Computed values

Q: What does r2SCAN give for Ca2O12Si4Zr [P2_1/m, monoclinic]?
A: The mass density is 3.09 g cm⁻³, the ΔE vs. competing phases is 12 meV atom⁻¹ and the cohesive energy is 6.57 eV atom⁻¹.

Q: What does rev-vdW-DF2 give for Tl3BO3 (thallium(I) orthoborate) [P-62m, hexagonal]?
A: The mass density is 6.23 g cm⁻³ and the ΔE vs. competing phases is 215 meV atom⁻¹.

Q: What does r2SCAN+rVV10 give for TlGaAlF7 [C2/m]?
A: The mass density is 5.48 g cm⁻³, the ΔE vs. competing phases is 26 meV atom⁻¹ and the cohesive energy is 4.67 eV atom⁻¹.

Task: estimate the r2SCAN+rVV10 result for Ag2NbRbS4 [Pma2, orthorhombic].
Answer: mass density 3.72 g cm⁻³, ΔE vs. competing phases 22 meV atom⁻¹ and cohesive energy 4.13 eV atom⁻¹